Computed values

Q: What does transition-state theory on r2SCAN+rVV10 give for the reaction [C4H7O2]* + Ru(tmm)(CO)3 → [C4H7O2]Ru(tmm)(CO)2* + CO (Ru(tmm)(CO)3 = tricarbonyl(trimethylenemethane)ruthenium) at a full inhibitor layer of butanoic acid (bound by nPrCOOH + OH* → C4H7O2* + H2O; 3.4 per nm²) on amorphous SiO2 with 4.1 OH per nm² (1.45 nm² cell, gas at 10 Pa) (remark: not checked against measurements; an unconfirmed saddle; one patch of a glass that a learned potential made; the slab has a lower form; with estimated vibrations)?
A: The lg(r_net / s⁻¹) per site, competing pathways excluded, T = 150 °C is -18.2, the lg(r_net / s⁻¹) per site, competing pathways excluded, T = 250 °C is -15.0 and the lg(r_net / s⁻¹) per site, competing pathways excluded, T = 350 °C is -12.9.